According to MACE-MPA-0+D3(BJ) (machine-learned potential), Al3B5N8 (space group Amm2, #38) has a lowest q = 0 optical phonon frequency ν_opt (minus sign if imaginary) of -151.6 1/cm.
At the DFT (PBE) level, FeCoZnSi (space group F-43m) shows a lattice parameter along the a axis of 5.786 angstrom, a mass per unit volume of 7.141 g/cm3, a mean nearest-neighbour distance of 2.505 angstrom, a shortest Co–neighbor distance in the first coordination shell of 2.505 angstrom and a maximum distance from Co to its first-shell neighbors of 2.505 angstrom.